In3Al4As4Sb3 (space group Cm), Mg substituting for Al (site 4 of 4), 1 in 12 / DFT (r2SCAN) / energy of substitution: 0.21 eV
HfSc5Ru8In2 (space group P2/m) / PET-OMat-S (machine-learned potential) / modulus of rigidity (Hill average): 62.06 GPa / VRH Young's modulus: 163.8 GPa / frequency of the highest optical mode at Γ in the computed cell: 262.5 cm^-1 / mixing enthalpy with respect to R-3m Hf3Ru4In and R-3m Sc3Ru4In: -10.43 meV/atom / ν_H: 0.320 / longitudinal wave velocity of the polycrystalline aggregate: 5.106 km/s
Nb2Pd9Zn (space group P4/mmm), neutral oxygen at an interstitial site, 24-atom supercell / DFT (r2SCAN) (remark: doubtful: the average over energy may be far from the value at the Fermi level itself, and can even change the other way) / electronic density of states near the Fermi level (within about 0.4 eV): 0.355 states/eV per atom
MnFeAl4 (space group P4/mmm), Cu substituting for Mn, 1 in 4 / PBEsol+DMFT / largest screened d-shell local moment in the paramagnetic phase: 1.052 μB / largest unscreened (instantaneous) d-shell local moment: 2.047 μB
2H-SnS2, substitutional gold on the tin site, 1 out of 9 / OFR2 (remark: doubtful) / net spin magnetic moment per cell: 0.333 μB / largest single-site spin moment (m_max): 0.074 μB
HfZrTi2Si8 (space group Pmm2), neutral zirconium-on-hafnium antisite, 48-atom supercell, elemental reference states / PET-OMat-S (machine-learned potential) / energy of formation: -0.28 eV
MgZn3Si2O8 (space group C2), neutral missing zinc atom (site 2 of 2), 28-atom supercell / DFT (r2SCAN) / computed largest eigenvalue gap in the neighborhood of the Fermi level: 3.732 eV / computed energy gap between occupied and unoccupied states: 0.000 eV
GdCu4In (space group F-43m), neutral missing indium atom, 24-atom supercell / BEEF-vdW / computed energy gap between occupied and unoccupied states: 0.000 eV